DFT results

Compound & Space group & Functional & Remark & Result \\
\hline
AuCd$_2$AlSe$_4$ & I-42m & hybrid DFT (HSE06) & without LO-TO splitting & highest optical phonon frequency at Γ 344 1/cm \\
NaInSe$_2$ & C2 & DFT (PBEsol) & - & theoretical energy gap 0.88 eV \\